Simulation summary

At the PET-MAD-S 1.6 (machine-learned potential) level, Cd3Hg2Se2Te3 in Cm shows a Hill shear modulus of 12.04 GPa, a Hill Young's modulus EH of 32.91 GPa, a VRH Poisson's ratio of 0.366, a polycrystalline longitudinal sound velocity of 2.970 km s⁻¹, a polycrystalline transverse sound velocity of 1.365 km s⁻¹ and a θD from elastic constants of 142.9 K. According to HISS, RhPt2Sn4 in C2/m has a D(E) averaged from about 0.4 eV below to about 0.4 eV above EF of 0.274 states/eV per atom. According to r2SCAN, Pb on the Si site in CuSiY in #129 (substitution level 1/8) has a substitution energy E_sub of 0.9 eV. According to HSE06, Rh3Sn in #69 has a D(E) averaged from about 0.4 eV below to about 0.4 eV above EF of 0.772 states/eV per atom, a Hill shear modulus of 84.00 GPa, a Hill Young's modulus EH of 224.8 GPa, a VRH Poisson's ratio of 0.338, a polycrystalline longitudinal sound velocity of 5.375 km s⁻¹ and a polycrystalline transverse sound velocity of 2.657 km s⁻¹. According to PBEsol, the (311) surface of alpha-Sn in Fd-3m (9.9 Å film, hydrogen-capped) has an electron affinity of 4.1 eV. According to HSE06, a (11-20) film of Mo2C (about 10 Å thick, with Ti for the outermost Mo) has a magnetic moment of 0.1 μB/atom. At the HSE06 level, vanadium on the Co site in dicobalt boride in #140 (V doping level: 25%) shows a D(E) averaged from about 0.4 eV below to about 0.4 eV above EF of 0.291 states/eV per atom, a spin polarization P close to the Fermi level of 11.72 %, a cell spin magnetic moment of 4.947 Bohr magnetons and a largest local spin magnetic moment μ_spin of 1.777 Bohr magnetons. At the HISS level, ordered InTe0.5S0.5 in #46 shows an atomic volume of 30 Å³ per atom.